Formula, System, Functional, Remark, Result
a-In2O3, "In atom (bonded to 5 O at 2.06 to 2.23 Å), no defects, quench #3", r2SCAN with semicore states, "such values missed their lab check, which had only other elements; a learned potential made the glass", quadrupole coupling C_Q of ¹¹⁵In 353 MHz
amorphous InGaZnO4 with a low mass density of 4.75 g cm⁻³, "In atom (bonded to 5 O at 2.05 to 2.60 Å), no defects, quench #7", r2SCAN, "such values missed their lab check, which had only other elements; a learned potential made the glass", quadrupole coupling C_Q of ¹¹⁵In -138 MHz; field-gradient asymmetry η 0.29
amorphous indium zinc oxide with an atomic In:Zn ratio of 1:2, "In atom (bonded to 5 O; to 6 O without the defect; 4.00 Å from the defect) at interstitial H (charge -1; as H on metal; nearest metals Zn at 1.6 Å, Zn at 1.8 Å, Zn at 2.3 Å, Zn at 3.1 Å and In at 3.3 Å)", HSE06 on r2SCAN geometries, "such values missed their lab check, which had only other elements; a learned potential made the glass; usually not the lowest form at this charge; includes a lasting rearrangement of the glass", quadrupole coupling C_Q of ¹¹⁵In 184 MHz
a-InGaZnO (In:Ga:Zn = 4:2:3), "In atom (bonded to 5 O; to 6 O without the defect; 3.88 Å from the defect) at an O vacancy holding one H (charge +1; as H on metal; the missing O was bonded to 1 In, 1 Ga and 1 Zn; nearest metals Ga at 2.0 Å, Zn at 2.0 Å, In at 2.2 Å, In at 3.2 Å and In at 3.3 Å)", HSE06 on r2SCAN geometries, "such values missed their lab check, which had only other elements; a learned potential made the glass; includes a lasting rearrangement of the glass", quadrupole coupling C_Q of ¹¹⁵In 118 MHz
amorphous In-Ga-Zn oxide (In:Ga:Zn = 10:1:1), "In atom (bonded to 6 O at 2.08 to 2.38 Å), defect-free, quenched sample 4", r2SCAN with semicore states, "such values missed their lab check, which had only other elements; a learned potential made the glass; the sign means little, as η is near 1", quadrupole coupling C_Q of ¹¹⁵In 164 MHz
amorphous In-Ga-Zn oxide (In:Ga:Zn = 2:3:1), "In atom (bonded to 5 O; 2.86 Å from the defect) at interstitial H (charge +1; as a hydroxyl; nearest metals In at 2.7 Å, In at 2.8 Å, In at 2.9 Å, In at 2.9 Å and In at 3.0 Å)", LAK on r2SCAN geometries, "such values missed their lab check, which had only other elements; a learned potential made the glass", quadrupole coupling C_Q of ¹¹⁵In 315 MHz
amorphous In-Zn oxide (In:Zn = 5:1), "In atom (bonded to 6 O at 2.13 to 2.39 Å), defect-free, quenched sample 2", r2SCAN with semicore states, "such values missed their lab check, which had only other elements; a learned potential made the glass", quadrupole coupling C_Q of ¹¹⁵In 264 MHz
amorphous indium gallium oxide with an atomic In:Ga ratio of 3:1, "In atom (bonded to 6 O; 3.98 Å from the defect) at an O vacancy holding one H (charge +1; as H on metal; the missing O was bonded to 2 In and 2 Ga; nearest metals Ga at 2.0 Å, In at 2.1 Å, Ga at 2.3 Å, In at 2.7 Å and Ga at 3.3 Å)", LAK on r2SCAN geometries, "such values missed their lab check, which had only other elements; a learned potential made the glass", quadrupole coupling C_Q of ¹¹⁵In 157 MHz
amorphous In-Ga-Zn oxide (In:Ga:Zn = 3:1:2), "In atom (bonded to 5 O at 2.03 to 2.30 Å), defect-free, quenched sample 5", r2SCAN, "such values missed their lab check, which had only other elements; a learned potential made the glass", quadrupole coupling C_Q of ¹¹⁵In 143 MHz; field-gradient asymmetry η 0.77
a-InGaZnO (In:Ga:Zn = 2:1:1), "In atom (bonded to 6 O; 3.79 Å from the defect) at an O vacancy holding two H (charge 0; as two H on metals; the missing O was bonded to 2 Ga and 1 Zn; nearest metals Ga at 1.9 Å, Zn at 1.9 Å, Ga at 2.2 Å, Ga at 2.8 Å and In at 3.6 Å)", r2SCAN, "such values missed their lab check, which had only other elements; a learned potential made the glass; includes a lasting rearrangement of the glass; the sign means little, as η is near 1", quadrupole coupling C_Q of ¹¹⁵In -120 MHz; field-gradient asymmetry η 0.96
amorphous In-Ga-Zn oxide (In:Ga:Zn = 3:1:1), "In atom (bonded to 5 O; 2.95 Å from the defect) at interstitial H (charge -1; as a hydroxyl; nearest metals In at 2.4 Å, In at 2.5 Å, In at 2.9 Å, Ga at 2.9 Å and Ga at 3.3 Å)", r2SCAN, "such values missed their lab check, which had only other elements; a learned potential made the glass; metals trap two of the electrons, and in HSE06 such forms are almost never as stable as charge +1", quadrupole coupling C_Q of ¹¹⁵In 161 MHz; field-gradient asymmetry η 0.13
a-InGaZnO (In:Ga:Zn = 3:2:1), "In atom (bonded to 6 O; 3.49 Å from the defect) at an O vacancy (charge +2; the missing O was bonded to 2 In and 2 Ga; nearest metals In at 2.2 Å, Ga at 2.2 Å, Ga at 2.3 Å, In at 2.4 Å and In at 3.0 Å)", LAK on r2SCAN geometries, "such values missed their lab check, which had only other elements; a learned potential made the glass; includes a lasting rearrangement of the glass", quadrupole coupling C_Q of ¹¹⁵In -178 MHz
a-InGaZnO (In:Ga:Zn = 1:1:2), "In atom (bonded to 5 O and 1 H; to 5 O without the defect; 1.94 Å from the defect) at interstitial H (charge -1; as H on metal; nearest metals In at 1.8 Å, In at 2.0 Å, In at 2.9 Å, Zn at 3.0 Å and Zn at 3.0 Å)", HSE06 on r2SCAN geometries, "such values missed their lab check, which had only other elements; a learned potential made the glass; usually not the lowest form at this charge; includes a lasting rearrangement of the glass", quadrupole coupling C_Q of ¹¹⁵In 185 MHz
a-InGaZnO (In:Ga:Zn = 4:1:1), "In atom (bonded to 6 O; 2.62 Å from the defect) at interstitial H (charge -1; as a hydroxyl; nearest metals Zn at 2.3 Å, In at 2.5 Å, In at 2.6 Å, In at 2.6 Å and In at 2.8 Å)", LAK on r2SCAN geometries, "such values missed their lab check, which had only other elements; a learned potential made the glass; it may ionize in a larger cell; metals trap two of the electrons, and in HSE06 such forms are almost never as stable as charge +1; the sign means little, as η is near 1", quadrupole coupling C_Q of ¹¹⁵In -118 MHz
a-InGaZnO (In:Ga:Zn = 2:1:2), "In atom (bonded to 5 O; 3.83 Å from the defect) at interstitial H (charge +1; as a hydroxyl; nearest metals In at 2.5 Å, In at 2.7 Å, In at 2.8 Å, Zn at 2.8 Å and In at 2.9 Å)", HSE06 on r2SCAN geometries, "such values missed their lab check, which had only other elements; a learned potential made the glass; includes a lasting rearrangement of the glass", quadrupole coupling C_Q of ¹¹⁵In -81 MHz
amorphous indium zinc oxide with an atomic In:Zn ratio of 1:3, "In atom (bonded to 6 O; 2.60 Å from the defect) at interstitial H (charge -1; as a hydroxyl; nearest metals Zn at 2.2 Å, Zn at 2.4 Å, Zn at 2.4 Å, In at 2.6 Å and Zn at 2.7 Å)", LAK on r2SCAN geometries, "such values missed their lab check, which had only other elements; a learned potential made the glass; it may ionize in a larger cell; metals trap two of the electrons, and in HSE06 such forms are almost never as stable as charge +1; includes a lasting rearrangement of the glass; the sign means little, as η is near 1", quadrupole coupling C_Q of ¹¹⁵In 209 MHz
a-InGaZnO (In:Ga:Zn = 5:1:3), "In atom (bonded to 5 O at 2.06 to 2.27 Å), no defects, quench #2", r2SCAN, "such values missed their lab check, which had only other elements; a learned potential made the glass", quadrupole coupling C_Q of ¹¹⁵In 216 MHz; field-gradient asymmetry η 0.52
a-InGaZnO (In:Ga:Zn = 5:1:6), "In atom (bonded to 5 O; to 6 O without the defect; 2.49 Å from the defect) at an O vacancy holding one H (charge -1; as H on metal; the missing O was bonded to 2 In and 2 Zn; nearest metals In at 1.6 Å, In at 1.9 Å, In at 2.5 Å, Zn at 2.5 Å and Zn at 2.8 Å)", r2SCAN, "such values missed their lab check, which had only other elements; a learned potential made the glass; it may ionize in a larger cell; metals trap two of the electrons, and in HSE06 such forms are almost never as stable as charge +1; includes a lasting rearrangement of the glass; the sign means little, as η is near 1", quadrupole coupling C_Q of ¹¹⁵In 134 MHz; field-gradient asymmetry η 0.94
amorphous In-Ga oxide (In:Ga = 1:1), "In atom (bonded to 6 O; 3.99 Å from the defect) at interstitial H (charge -1; as H on metal; nearest metals Ga at 1.6 Å, Ga at 2.5 Å, Ga at 2.5 Å, In at 2.9 Å and Ga at 3.2 Å)", r2SCAN, "such values missed their lab check, which had only other elements; a learned potential made the glass; usually not the lowest form at this charge", quadrupole coupling C_Q of ¹¹⁵In 209 MHz; field-gradient asymmetry η 0.75
amorphous indium zinc oxide with an atomic In:Zn ratio of 1:1, "In atom (bonded to 6 O; to 5 O without the defect; 2.67 Å from the defect) at interstitial H (charge -1; as a hydroxyl; nearest metals In at 2.6 Å, In at 2.6 Å, Zn at 2.7 Å, In at 2.7 Å and In at 2.9 Å)", r2SCAN, "such values missed their lab check, which had only other elements; a learned potential made the glass; it may ionize in a larger cell; metals trap two of the electrons, and in HSE06 such forms are almost never as stable as charge +1", quadrupole coupling C_Q of ¹¹⁵In -290 MHz; field-gradient asymmetry η 0.75
amorphous In-Ga-Zn oxide (In:Ga:Zn = 1:1:4), "In atom (bonded to 4 O; to 5 O without the defect; 2.50 Å from the defect) at an O vacancy holding one H (charge +1; as H on metal; the missing O was bonded to 1 In, 1 Ga and 2 Zn; nearest metals Ga at 1.9 Å, Zn at 2.0 Å, In at 2.5 Å, Zn at 2.6 Å and Zn at 3.3 Å)", r2SCAN, "such values missed their lab check, which had only other elements; a learned potential made the glass", quadrupole coupling C_Q of ¹¹⁵In -212 MHz; field-gradient asymmetry η 0.17